Computed values

Q: What does r2SCAN meta-GGA give for a B_Mg-F_O pair in rock salt magnesia (charge state 0) (remark: such values missed their lab check, which had only other elements)?
A: The initial-state Mg 2p binding-energy shift from the perfect crystal (mean over 2 atoms 2.3 Å from the defect's centre) is 0.41 eV, the initial-state Mg 2p binding-energy shift from the perfect crystal (mean over 2 atoms 2.5 Å from the defect's centre) is 0.06 eV, the initial-state Mg 2p binding-energy shift from the perfect crystal (one atom 3.2 Å from the defect's centre) is 0.23 eV, the initial-state Mg 2p binding-energy shift from the perfect crystal (one atom 3.4 Å from the defect's centre) is -0.06 eV and the initial-state Mg 2p binding-energy shift from the perfect crystal (one atom 4.2 Å from the defect's centre) is 0.39 eV.